compound; case; functional; remark; XPS chemical shift of Ru 3d5/2 from the substrate component [eV]
bare RuAl(110); "surface Ru atom (bonded to 6 Al and 4 Ru, and to Cl of the adsorbate; 0.1 Å above the adsorbate-free surface's top heavy atom; one of 3 alike) beside reacted TaCl5 (split into Cl4Ta (on Al and Ru) and Cl (on Al and Ru)), coverage 1.00 per nm²"; RPBE ΔSCF on r2SCAN+rVV10 geometries; "its lab check passed, but had no case like this; other products may be lower"; 0.01